Computed values

We ran PBEsol+DMFT on CuBi$_2$PtO$_6$ in R3 and found that its largest lasting magnetic moment of any d shell in the paramagnetic regime is 0.906 μ_B and its max. d-shell μ$_{inst}$ is 0.973 μ_B.
When IrCo$_3$Pt in R3m is calculated with PBEsol+DMFT, the largest lasting magnetic moment of any d shell in the paramagnetic regime is 1.025 μ_B, the max. d-shell μ$_{inst}$ is 1.707 μ_B and the quasiparticle mass enhancement 1/Z is 2.179.
We ran PBEsol+DMFT on ScCuO$_3$ in R$\bar{3}$c (constrained to the GdCuO$_3$ lattice) and found that its largest lasting magnetic moment of any d shell in the paramagnetic regime is 0.171 μ_B, its max. d-shell μ$_{inst}$ is 0.958 μ_B and its quasiparticle mass enhancement 1/Z is 1.422.
We ran PBEsol+DMFT on ScZr2NbC4 in P2/m and found that its largest lasting magnetic moment of any d shell in the paramagnetic regime is 0.000 μ_B, its max. d-shell μ$_{inst}$ is 1.633 μ_B and its quasiparticle mass enhancement 1/Z is 1.009.
When MoC in F$\bar{4}$3m is calculated with PBEsol+DMFT, the largest lasting magnetic moment of any d shell in the paramagnetic regime is 0.177 μ_B, the max. d-shell μ$_{inst}$ is 1.754 μ_B and the quasiparticle mass enhancement 1/Z is 1.204.
We ran PBEsol+DMFT on Nb2CSe2 in R-3m and found that its largest lasting magnetic moment of any d shell in the paramagnetic regime is 0.000 μ_B, its max. d-shell μ$_{inst}$ is 1.671 μ_B and its quasiparticle mass enhancement 1/Z is 1.054.
We ran PBEsol+DMFT on ferroelectric LiNbO3 in R3c and found that its largest lasting magnetic moment of any d shell in the paramagnetic regime is 0.000 μ_B and its max. d-shell μ$_{inst}$ is 1.360 μ_B.
When CoAg$_2$Cu$_3$ in P3m1 is calculated with PBEsol+DMFT, the largest lasting magnetic moment of any d shell in the paramagnetic regime is 1.422 μ_B, the max. d-shell μ$_{inst}$ is 1.790 μ_B and the quasiparticle mass enhancement 1/Z is 3.880.
We ran PBEsol+DMFT on FeCdSi$_5$ in Ama2 and found that its largest lasting magnetic moment of any d shell in the paramagnetic regime is 0.202 μ_B, its max. d-shell μ$_{inst}$ is 1.625 μ_B and its quasiparticle mass enhancement 1/Z is 1.151.
When Gd$_2$MnIr$_4$As$_3$ in P$\bar{4}$m2 is calculated with PBEsol+DMFT, the largest lasting magnetic moment of any d shell in the paramagnetic regime is 2.866 μ_B and the max. d-shell μ$_{inst}$ is 3.180 μ_B.
When Mn$_3$Ga$_4$ in Immm is calculated with PBEsol+DMFT, the largest lasting magnetic moment of any d shell in the paramagnetic regime is 2.977 μ_B and the max. d-shell μ$_{inst}$ is 3.261 μ_B.
When Hf$_4$MnFe$_3$ in P4/mmm is calculated with PBEsol+DMFT, the largest lasting magnetic moment of any d shell in the paramagnetic regime is 0.628 μ_B, the max. d-shell μ$_{inst}$ is 1.950 μ_B and the quasiparticle mass enhancement 1/Z is 1.505.